Q: What does TASK give for V_O defect in the interface region of a-Al2O3 on a-InGa3Zn2O8 (distance to interface 2 = 0.4 Å, in a-Al2O3, nearest neighbors 2 × Al, 1 × Ga, 1 × In) (remark: one site in one model; a metastable level in HSE06; a nearby site is lower; a lower state of another sort isn't counted; the same calculation in HSE06 missed its lab check)?
A: The transition level above valence band of amorphous InGa3Zn2O8 (+1/0) is 2.17 eV.

Task: estimate the HSE06 result for an O vacancy with added N near the interface of amorphous HfO2 on amorphous InGa3Zn2O8 (0.1 Å into the amorphous HfO2 from interface 2) (remark: one site in one model; one charge is only metastable; the glass itself may hold the carrier; includes a wider rearrangement of the stack; this method missed its lab check).
Answer: transition level above valence band of amorphous InGa3Zn2O8 (+1/0) 3.13 eV